initially bare Cu(111), after adsorbing 18.2 O per nm², removal of one surface atom as CuO(g), 0.66 nm² cell by rev-vdW-DF2//r2SCAN+rVV10 (remark: not checked against measurements; a rebuilt layer, which a real surface needn't reach; an upper bound; its electronic state is in doubt; r2SCAN+rVV10's magnetism here may be an artefact) => minimum removal energy over the sites sampled, any ligands coming from the surface 5.29 eV